cesium chloride, (110) slab, film thickness ~8 Å; DFT (LDA); CBM depth below vacuum: 1.22 eV
TiTaCN (R3m), (11-20) surface, 7.7 Å film; DFT-PBEsol; near-Fermi-level density of states (DOS, window half-width ≈ 0.2 eV): 0.435 states/eV per atom